OH-terminated amorphous InGaZnO₄ (6.9 OH nm⁻²), N atom (bonded to 2 C and Hf) of intact adsorbed Hf(NMe2)4, surface concentration Γ = 0.86 nm⁻² | r2SCAN ΔSCF on r2SCAN+rVV10 geometries (remark: not checked against measurements; one small patch, and a learned potential made the glass; the surface is metastable, as it has a lower form) | ΔE_B(N 1s) vs. N bonded to 2 C and 1 Hf in Hf(NMe2)4(g) -0.62 eV | initial-state N 1s CLS vs N bonded to 2 C and Hf in Hf(NMe2)4(g) 0.17 eV | part of the N 1s core-level shift arising from screening of the core hole, referenced to N bonded to 2 C and Hf in tetrakis(dimethylamino)hafnium vapor -0.79 eV
Ir(111)-(2×2)-O (θ = 1/4, fcc sites), N atom (bonded to 2 C and Zr; N-C 1.45 Å, N-Zr 2.11 Å) of intact adsorbed ZrCp(NMe2)3, surface concentration Γ = 0.98 nm⁻² | r2SCAN ΔSCF on r2SCAN+rVV10 geometries (remark: not checked against measurements; the hole is probably overscreened in this small cell; a charge-transfer final state, so the main line may lie higher) | N 1s binding energy plus the adsorbate-free surface's work function, minus the 1s binding energy of N bonded to 2 C and Zr in gas-phase ZrCp(NMe2)3 0.35 eV | final-state (screening) part of the N 1s shift (relative to N bonded to 2 C and Zr in gaseous ZrCp(NMe2)3, after adding the adsorbate-free surface's work function) -1.42 eV
OH-terminated amorphous SiO₂ (4.1 OH nm⁻²), N atom (in C4H12N2Sn; bonded to 2 C and Sn) of the adsorbed product of the step O-H* + O-Sn(NMe2)3* → (O)2Sn(NMe2)2* + HNMe2 (earlier: Sn(NMe2)4 binds at O-H and loses NMe2 as HNMe2), surface concentration Γ = 0.69 nm⁻² | PBEsol ΔSCF on r2SCAN+rVV10 geometries (remark: not checked against measurements; one small patch, and a learned potential made the glass; the surface is metastable, as it has a lower form; the product may have lower forms) | XPS chemical shift of N 1s relative to nitrogen bonded to 2 C and Sn in gaseous tetrakis(dimethylamino)tin 0.90 eV
hydroxylated monoclinic ZrO₂(-111) surface (4.5 bridging OH/nm²), N atom (in C9H24HfN3; bonded to 2 C and Hf, and to Zr of the surface; one of 2 alike) of the adsorbed product of the step O-H* + Hf(NEtMe)4 → O-Hf(NEtMe)3* + HNEtMe, surface concentration Γ = 0.75 nm⁻² | PBEsol ΔSCF on r2SCAN+rVV10 geometries (remark: not checked against measurements; the product may have lower forms) | N 1s core-level shift relative to N bonded to 2 C and one Hf in gas-phase Hf(NEtMe)4 -0.26 eV
adsorbate-free Rh(111), N atom (in C6H14NSi; bonded to 2 C and Si) of reacted SiH3(NiPr2) (split into C6H14NSi (on Rh) and 3 × H (on Rh)), surface concentration Γ = 1.01 nm⁻² | PBEsol ΔSCF on r2SCAN+rVV10 geometries (remark: not checked against measurements; other products may be lower) | N 1s CLS (reference: N bonded to 2 C and Si in SiH₃(NiPr₂) gas, WF of the adsorbate-free surface added) -0.54 eV
clean (110) surface of NiAl, N atom (bonded to H, and to 2 Al and Ni of the surface) of intact adsorbed NH, surface concentration Γ = 1.08 nm⁻² | r2SCAN ΔSCF on r2SCAN+rVV10 geometries (remark: not checked against measurements) | N 1s BE shift from N with 3 bonded H neighbors in NH₃ vapor (WF of the adsorbate-free surface added) -3.92 eV | initial-state contribution to ΔCEBE(N 1s) w.r.t. N bonded to 3 H in an isolated NH₃ molecule, with the work function φ of the adsorbate-free slab added 1.03 eV | final-state (FS) term of the N 1s CLS (ref. N bound to 3 H in NH₃ gas, adsorbate-free surface WF added) -4.95 eV
wurtzite gallium nitride, pair made of interstitial H and a substitutional Sn impurity at the Ga site, charge 0, atom: N with 3 Ga at 1.96 to 1.97 Å and 1 Sn at 2.11 Å, 2.1 Å from the defect | PBEsol ΔSCF on r2SCAN geometries (remark: such values missed their lab check) | change in nitrogen 1s binding energy from its perfect-crystal value 0.18 eV
β-silicon nitride, pair made of a Si-on-N antisite defect and a substitutional Al impurity at the Si site, charge +2, on the N site with 3 Si at 1.73 Å, atom: N with 2 Si at 1.72 to 1.73 Å and 1 Al at 1.81 Å, 1.8 Å from the defect | PBEsol ΔSCF on r2SCAN geometries (remark: such values missed their lab check) | ΔE_B(N 1s) relative to the same site in the perfect lattice 0.58 eV | N 1s core-level binding energy shift relative to the average over N sites in the perfect crystal 0.67 eV
2H-tungsten disulfide, pair made of interstitial H and a substitutional N impurity at the S site, 2H polytype, at the measured lattice, charge 0, atom: N with 1 H at 1.02 Å and 3 W at 2.10 Å, part of the defect | HSE06 ΔSCF on r2SCAN geometries (remark: such values missed their lab check) | N 1s core-level shift with respect to N_S in the -1 charge state 2.06 eV
hydroxylated monoclinic HfO2(-111), with 2.3 terminal OH and 2.3 bridging OH per nm², N atom (bonded to 2 C and Hf; one of 2 alike) of intact adsorbed Hf(NMe2)4, coverage 0.76 per nm² | HSE06 ΔSCF on r2SCAN+rVV10 geometries (remark: not checked against measurements; at best metastable, as a reacted form is lower) | ΔE_B(N 1s) vs. N bonded to 2 C and 1 Hf in Hf(NMe2)4(g) -0.36 eV
pseudomorphic Al0.25Ga0.75N on GaN(0001), N atom (bonded to 1 Al at 1.90 Å and 3 Ga at 1.96 Å; 1.0 Å into the Al0.25Ga0.75N from the interface at the Ga face (0001) of GaN) in a stack | HSE06 ΔSCF (remark: atoms' shifts narrowly missed their lab check; one small model of the interface; the alloy is an ordered stand-in; includes this model's interface dipole) | ΔBE(N 1s) vs. the GaN interior mean 0.01 eV
half-monolayer (2×1) phase of O in triply coordinated sites on Mo(110), N atom (bonded to 2 C and Hf, and to Mo of the surface) of intact adsorbed Hf(NMe2)4, surface concentration Γ = 0.89 nm⁻² | RPBE ΔSCF on r2SCAN+rVV10 geometries (remark: not checked against measurements; partly dissociated, with a bond stretched by over 18%; at best metastable, as a reacted form is lower) | N 1s CLS (reference: N bonded to 2 C and Hf in gaseous Hf(NMe2)4, adsorbate-free surface WF added) 0.24 eV
OH- and H-passivated Si(100)-2×1 (one of each per dimer, OH lining one side of the row and H the other), N atom (bonded to 2 C and Ta; N-C 1.45 Å, N-Ta 2.06 Å; one of 4 alike) of intact adsorbed Ta(NMe2)5, surface concentration Γ = 0.85 nm⁻² | PBEsol ΔSCF on r2SCAN+rVV10 geometries (remark: not checked against measurements) | core-level N 1s binding-energy shift (relative to N bonded to 2 C and Ta in gaseous Ta(NMe2)5, 1.44, 1.45 and 2.03 Å from its heavy neighbours) -0.80 eV
Si₃N₄/Si(111), N atom (bonded to 3 Si at 1.62 to 1.75 Å; 5.5 Å into the amorphous Si3N4 from the interface) in a stack | PBEsol ΔSCF on HSE06 geometries (remark: atoms' shifts narrowly missed their lab check; one small model of the interface) | N 1s BE shift (reference: mean peak position inside the amorphous Si₃N₄ film) 0.05 eV | initial-state ΔBE(N 1s) vs. mean line in the a-Si₃N₄ interior -0.09 eV | screening contribution to the N 1s binding energy shift relative to the average in the amorphous Si₃N₄ interior 0.14 eV
Si2N2O (Cmc21), interstitial H next to interstitial H, charge 0, atom: N with 3 Si at 1.71 to 1.72 Å, 4.5 Å from the defect | PBEsol ΔSCF on r2SCAN geometries (remark: such values missed their lab check) | change in nitrogen 1s binding energy from its perfect-crystal value -0.06 eV
AlN (10-10) face with all top aluminum sites singly occupied by NH₂ and all top nitrogen sites singly occupied by hydrogen, N atom (in C9H24HfN3; bonded to 2 C and Hf; one of 3 alike) of the adsorbed product of the step N-H* + Hf(NEtMe)4 → N-Hf(NEtMe)3* + HNEtMe, surface concentration Γ = 1.08 nm⁻² | PBEsol ΔSCF on r2SCAN+rVV10 geometries (remark: not checked against measurements; the product may have lower forms) | N 1s core-level shift relative to N bonded to 2 C and one Hf in gas-phase Hf(NEtMe)4 -1.60 eV